DFT results

compound, case, theory, remark, interatomic distance between Ta and the closest of the germanium atoms neighboring it or its unrelaxed position [Å], Ta–Ge stretching force constant for the nearest Ge among the neighbors of Ta and of its initial site [eV/Å²], d(Ta–Ge) for the 2nd–3rd closest Ge neighboring Ta or its starting site [Å], Ta–Ge stretching force constant for the 2nd to 3rd nearest Ge atoms among the neighbors of Ta and of its initial site [eV/Å²], interatomic distance between Ta and the 4th nearest of the germanium atoms neighboring it or its starting position [Å], stretching constant k(Ta–Ge) for the 4th nearest Ge among atoms neighboring Ta or its starting site [eV/Å²]
diamond-cubic germanium, "tantalum at a substitutional site, charge state +1, Ta relaxed off-center, resembling an interstitial–vacancy pair", hybrid DFT (HSE06), "from a small supercell, whose images affect the defect strongly", 2.54, 8.5, 2.61, 6.0, 2.64, 6.1